Simulation summary

Compound  Space group  System  Functional  Remark  Result
C  Fd-3m  interstitial B, net spin 0 μB at charge -1 and 1 μB at charge -2, in a metastable form at charge -1  HISS  the same atoms are lower as another defect; a lower electronic state was found; such values missed their lab check  reorganisation energy λ for q = -1, starting at the q = -2 equilibrium geometry 0.32 eV; Huang–Rhys S of the final charge state -1 after a vertical transition at the geometry of charge state -2 5.4; energy of the effective phonon mode at charge -1, 1D configuration coordinate for the -1/-2 transition 59 meV; reorganisation energy λ for q = -2, starting at the q = -1 equilibrium geometry 0.37 eV; Huang–Rhys S of the final charge state -2 after a vertical transition at the geometry of charge state -1 5.2; energy of the effective phonon mode at charge -2, 1D configuration coordinate for the -1/-2 transition 72 meV
α-cristobalite SiO2(101) surface with 4.9 single silanol groups per nm²  -  band of the O-H stretch of weakly hydrogen-bonded OH bonded to Si (the 2nd highest in wavenumber of 3 such; one mode per cell) at the reacting site after the step Hf-O-H* + TiCl4 → Hf-O-TiCl3* + HCl (earlier: HfCl4 binds at O-H and loses Cl as HCl, then H2O replaces the grafted group's Cl with OH, releasing HCl (three times)), supercell cross-section 1.6 nm²  r²SCAN+rVV10  such values missed their lab check in r2SCAN+rVV10; the product may have lower forms; rough for a hydrogen-bonded group  anharmonic frequency (Morse estimate) 3525 1/cm